{"compound": "Sc2Ni2Ga", "space_group": "Immm", "method": "DFT (r2SCAN)", "bare conduction-electron plasma energy E_p [eV]": 4.12, "smallest principal value of unscreened ħω_p [eV]": 2.31, "lowest volume plasmon energy E_p [eV]": 14.03, "negative of the ratio of the real to the imaginary part of the permittivity at 633 nm": 0.02, "solar energy absorption of an opaque layer [%]": 42, "visible light transmittance of a 10 nm film [%]": 26}
{"compound": "EuYbSi4N7", "space_group": "P63mc", "method": "DFT (r2SCAN)", "bare conduction-electron plasma energy E_p [eV]": 0.46, "smallest principal value of unscreened ħω_p [eV]": 0.07, "lowest volume plasmon energy E_p [eV]": 19.84, "solar energy absorption of an opaque layer [%]": 84, "visible light transmittance of a 10 nm film [%]": 91, "spectral extent of optical hyperbolicity [eV]": 0.00}
{"compound": "Sc2PdGa", "space_group": "P4/mmm", "method": "DFT (r2SCAN)", "bare conduction-electron plasma energy E_p [eV]": 4.27, "smallest principal value of unscreened ħω_p [eV]": 3.89, "lowest volume plasmon energy E_p [eV]": 12.79, "negative of the ratio of the real to the imaginary part of the permittivity at 633 nm": 0.24, "solar energy absorption of an opaque layer [%]": 43, "visible light transmittance of a 10 nm film [%]": 35}
{"compound": "Cu2HfGa", "space_group": "Fm-3m", "method": "DFT (r2SCAN)", "bare conduction-electron plasma energy E_p [eV]": 5.91, "lowest volume plasmon energy E_p [eV]": 15.58, "interband threshold energy E_ib [eV]": 0.57, "solar energy absorption of an opaque layer [%]": 48, "visible light transmittance of a 10 nm film [%]": 26, "average interband ε₂ between 800 and 2500 nm": 6.7}
{"compound": "Ag3Zn2Ga6", "space_group": "R-3m", "method": "DFT (r2SCAN)", "bare conduction-electron plasma energy E_p [eV]": 7.76, "smallest principal value of unscreened ħω_p [eV]": 5.82, "lowest volume plasmon energy E_p [eV]": 12.23, "negative of the ratio of the real to the imaginary part of the permittivity at 633 nm": 1.2, "solar energy absorption of an opaque layer [%]": 15, "visible light transmittance of a 10 nm film [%]": 13}
{"compound": "Sr3Au4Sn4", "space_group": "Immm", "method": "DFT (r2SCAN)", "bare conduction-electron plasma energy E_p [eV]": 4.24, "smallest principal value of unscreened ħω_p [eV]": 2.50, "lowest volume plasmon energy E_p [eV]": 11.55, "negative of the ratio of the real to the imaginary part of the permittivity at 633 nm": 0.51, "solar energy absorption of an opaque layer [%]": 40, "visible light transmittance of a 10 nm film [%]": 39}
{"compound": "LaRuAsF", "space_group": "P4/nmm", "method": "DFT (r2SCAN)", "bare conduction-electron plasma energy E_p [eV]": 2.37, "smallest principal value of unscreened ħω_p [eV]": 1.20, "lowest volume plasmon energy E_p [eV]": 13.10, "solar energy absorption of an opaque layer [%]": 59, "visible light transmittance of a 10 nm film [%]": 27, "spectral extent of optical hyperbolicity [eV]": 0.13}
{"compound": "Ba2Pd4In3Ga", "space_group": "P-4m2", "method": "DFT (r2SCAN)", "bare conduction-electron plasma energy E_p [eV]": 4.12, "smallest principal value of unscreened ħω_p [eV]": 2.79, "lowest volume plasmon energy E_p [eV]": 10.19, "negative of the ratio of the real to the imaginary part of the permittivity at 633 nm": 0.92, "solar energy absorption of an opaque layer [%]": 33, "visible light transmittance of a 10 nm film [%]": 41}
{"compound": "Zr3Pt2", "space_group": "P4/mbm", "method": "DFT (r2SCAN)", "bare conduction-electron plasma energy E_p [eV]": 2.90, "smallest principal value of unscreened ħω_p [eV]": 2.27, "lowest volume plasmon energy E_p [eV]": 14.20, "negative of the ratio of the real to the imaginary part of the permittivity at 633 nm": 0.30, "solar energy absorption of an opaque layer [%]": 39, "visible light transmittance of a 10 nm film [%]": 24}
{"compound": "Hf2Nb2Pd", "space_group": "I4/mmm", "method": "DFT (r2SCAN)", "bare conduction-electron plasma energy E_p [eV]": 4.80, "smallest principal value of unscreened ħω_p [eV]": 3.65, "lowest volume plasmon energy E_p [eV]": 12.36, "negative of the ratio of the real to the imaginary part of the permittivity at 633 nm": 0.14, "solar energy absorption of an opaque layer [%]": 36, "visible light transmittance of a 10 nm film [%]": 19}
{"compound": "Th3Ni3Sn4", "space_group": "I-43d", "method": "DFT (r2SCAN)", "bare conduction-electron plasma energy E_p [eV]": 1.48, "lowest volume plasmon energy E_p [eV]": 14.46, "solar energy absorption of an opaque layer [%]": 47, "visible light transmittance of a 10 nm film [%]": 19, "average interband ε₂ between 800 and 2500 nm": 35}
{"compound": "Ti5Ga11", "space_group": "P4mm", "method": "DFT (r2SCAN)", "bare conduction-electron plasma energy E_p [eV]": 3.42, "smallest principal value of unscreened ħω_p [eV]": 1.84, "lowest volume plasmon energy E_p [eV]": 15.35, "solar energy absorption of an opaque layer [%]": 44, "visible light transmittance of a 10 nm film [%]": 17, "spectral extent of optical hyperbolicity [eV]": 0.00}